alpha-PbO2-type germania, start: r²SCAN, carriers: holes by G0W0 from r2SCAN => m$_{h}$* (G0W0, lightest direction) 0.74 m_0, m$_{h}$* (G0W0, heaviest direction) 11.97 m_0, assured hole density-of-states effective mass (G0W0) 2.97 m_0, G₀W₀ valence-band complexity factor 3.0, assured p-type complexity factor calculated with G0W0 2.8
Ca$_{2}$SnGeTe$_{4}$ [Cmmm], start: r²SCAN, carriers: holes by G0W0 from r2SCAN => m$_{h}$* (G0W0, lightest direction) 0.05 m_0, m$_{h}$* (G0W0, heaviest direction) 0.11 m_0, assured hole density-of-states effective mass (G0W0) 0.08 m_0, G₀W₀ valence-band complexity factor 1.3, assured p-type complexity factor calculated with G0W0 1.1